- bare W(110), surface W atom (bonded to H and 10 W, and to 2 C of the adsorbate; 0.1 Å above the adsorbate-free surface's top heavy atom) beside intact adsorbed tricarbonyl(1,3-cyclohexadiene)ruthenium, coverage 0.88 per nm²: r²SCAN ΔSCF on r²SCAN+rVV10 geometries (remark: its lab check passed, but had no case like this; partly dissociated, with a bond stretched by over 18%) W 4f7/2 binding energy (referenced to the Fermi level, calibrated to one measured line) 31.37 eV, W 4f7/2 binding energy shift relative to the substrate peak -0.02 eV, W 4f7/2 XPS shift due to initial-state effects, measured from the substrate's own peak 0.09 eV, final-state component of the W 4f7/2 CLS (referenced to the substrate line) -0.11 eV